CuIn (C2/m) | r2SCAN | shortest Cu–In bond length 2.61 Å | shortest Cu–Cu distance 2.67 Å
Ba₂Pt₄Ga₃Bi (P4̄m2) | r2SCAN | shortest Pt–Ga bond length 2.56 Å | shortest Pt–Bi bond length 2.75 Å | shortest Ba–Pt bond length 3.39 Å